| crystal | case | method | remark | gas-phase electronic energy component of the Gibbs free energy of activation at 25 °C [kJ mol⁻¹] | ΔΔG‡_solv (continuum model, 25 °C) [kJ mol⁻¹] | contribution of the zero-point energy change to the free energy of activation at 25 °C [kJ mol⁻¹] | thermal enthalpy term in the activation free energy at 25 °C [kJ mol⁻¹] | entropic contribution (−TΔS‡) to the Gibbs free energy of activation at 25 °C [kJ mol⁻¹] |
|---|---|---|---|---|---|---|---|---|
| F⁻-induced Si–N bond scission in Si(NH2)3-NH2 (a cluster representing silicon nitride) in water | plus 2 explicit H2O, etchant conc. 1 M, proceeding associatively | ωB97M-V/SMD//B3LYP-D4 | this method missed its lab check; ωB97M-V's Si-N barriers are far below those from measured etch rates | -54.8 | 56.0 | 11.8 | -3.1 | 55.4 |